surface-bound CHC on the (10-11) facet of ruthenium, A = 0.93 nm² | rev-vdW-DF2 | adlayer formation energy per adsorbate at 1.1/nm², with gaseous CH<sub>4</sub> and H<sub>2</sub> as reference states: 1.50 eV | adlayer formation energy per adsorbate at 2.2/nm², with gaseous CH<sub>4</sub> and H<sub>2</sub> as reference states: 1.50 eV | adlayer formation energy per adsorbate at 3.2/nm², with gaseous CH<sub>4</sub> and H<sub>2</sub> as reference states: 1.50 eV | adlayer formation energy per adsorbate at 4.3/nm², with gaseous CH<sub>4</sub> and H<sub>2</sub> as reference states: 1.63 eV | adlayer formation energy per adsorbate at 5.4/nm², with gaseous CH<sub>4</sub> and H<sub>2</sub> as reference states: 1.75 eV | adlayer formation energy per adsorbate at 6.5/nm², with gaseous CH<sub>4</sub> and H<sub>2</sub> as reference states: 1.87 eV
Si(110) covered with hydrogen except at the reacting site, band of the antisymmetric Si-H stretch of SiH3 bonded to Si (one mode per cell) at the reacting site after the step SiH3Cl(g) → SiH3* + Cl* (at two bonded surface atoms (bare Si and bare Si)), simulation cell of 1.3 nm² | rev-vdW-DF2 (remark: the product may have lower forms) | mean length of the bonds involved in the stretch: 1.497 Å